Computed values

| Formula | Space group | Case | Functional | Remark | Ionization energy [eV] | observed |
|---|---|---|---|---|---|---|
| Sn$_{2}$Ge$_{3}$Te$_{5}$ | #8 | (010)-oriented surface, 6.4 Å film | PBEsol | - | 4.59 | - |
| Mg$_{2}$SeTe | #166 | (11$\bar{2}$0)-oriented surface, 8.0 Å film | PBEsol+D4 | - | 4.91 | - |
| SrCaTi$_{2}$O$_{6}$ | #121 | (100)-oriented surface, 5.4 Å film | BEEF-vdW | - | 5.85 | - |
| thenardite-type Cd$_{2}$SiO$_{4}$ | - | (001)-oriented surface, 11.8 Å film | PBEsol | - | 6.83 | - |
| BiSeI | Pnma | (010) surface, 6.3 Å film | r2SCAN+D3(BJ) | - | 5.76 | BiSeI (Pnma): ionisation energy = 6.3 eV (approximate; BiOI contamination observed on sample surface) |
| NaRhSe2 | R-3m | (11-20) surface, 9.4 Å film | HSE06 | - | 4.73 | - |
| Cs$_{2}$NaMnH$_{6}$ | #164 | (11$\bar{2}$0)-oriented surface, 6.2 Å film | r2SCAN+rVV10 | - | 1.76 | - |
| Hf2ZrSn2S10 | Cm | sheet, 2 layers | LDA | - | 6.72 | - |
| VMoTaO$_{6}$ | #113 | (101)-oriented surface, 8.3 Å film | r2SCAN | - | 4.86 | - |
| Ga$_{3}$P$_{2}$As | #9 | (010)-oriented surface, 17.5 Å film | HISS | - | 5.87 | - |
| Ba$_{2}$MgO$_{3}$ | #15 | (001)-oriented surface, 18.7 Å film | HSE06 | - | 4.94 | - |
| TlBr | #194 | (10$\bar{1}$0)-oriented surface, 11.6 Å film | sX-LDA | - | 5.47 | - |
| Cd4HgSe5 | R3m | (11-20) surface, 4.3 Å film | PBEsol | - | 5.63 | - |
| CsNaPtAs$_{2}$ | #63 | (100)-oriented surface, 13.6 Å film | HISS | - | 3.49 | - |
| SnGeO$_{4}$ | #47 | (001)-oriented surface, 9.8 Å film | PBEsol+D3(BJ) | - | 6.72 | - |
| TiSiC$_{2}$ | #156 | (11$\bar{2}$0)-oriented surface, 4.9 Å film | PBEsol | - | 4.31 | - |
| HfVO$_{4}$ | #12 | (100)-oriented surface, 6.0 Å film | PBEsol | - | 4.81 | - |
| ZrGeO$_{4}$ | #14 | (010)-oriented surface, 9.3 Å film | r2SCAN | - | 7.91 | - |
| RbNaCdO$_{2}$ | - | (001)-oriented film, about 7 Å thick (on the ordered crystal's own axes) | r2SCAN | - | 3.84 | - |
| As$_{2}$Se$_{3}$ | - | substitutional S impurity at the Se site (3-fold site) in a sheet, 1 in 27 | LDA | - | 5.33 | - |
| GaB$_{3}$N$_{3}$P | #156 | (11$\bar{2}$0)-oriented surface, 5.8 Å film | rev-vdW-DF2 | - | 5.09 | - |
| MgMn$_{2}$F$_{6}$ | #148 | (10$\bar{1}$1)-oriented surface, 9.2 Å film | HSE06 | - | 7.54 | - |
| Na3H2I | - | (100) film, about 9 Å thick (on the ordered crystal's own axes), with K for the outermost Na | HSE06 | - | 4.60 | - |
| In2BiTe | Cmcm | (001) surface, 12.3 Å film | r2SCAN+D4 | - | 4.10 | - |
| MnPt$_{2}$Se$_{6}$ | - | freestanding sheet | r2SCAN+rVV10 | - | 5.68 | - |
| Cs$_{2}$NpBr$_{6}$ | #225 | (111)-oriented surface, 6.3 Å film | PBEsol | doubtful: the run may have ended in a false, metastable or unconverged electronic or spin state | 4.92 | - |
| Rb$_{2}$ZrCl$_{4}$Br$_{2}$ | #12 | (010)-oriented surface, 10.9 Å film | r2SCAN+SOC | - | 7.18 | - |
| RbBrF2 | R-3m | (11-20) surface, 4.6 Å film | PBEsol | - | 6.47 | - |
| Ga2TeS | - | neutral S vacancy in a sheet, 32-atom cell | PBEsol | - | 5.33 | - |
| Ag2SiSe3 | Cmc21 | (100) surface, 12.0 Å film | HSE06 | - | 6.00 | - |
| CaBiO$_{2}$I | #63 | (110)-oriented surface, 5.2 Å film | PBEsol | - | 5.24 | - |
| CsTl$_{2}$NbTe$_{4}$ | #121 | (100)-oriented surface, 16.4 Å film | PBEsol | - | 5.20 | - |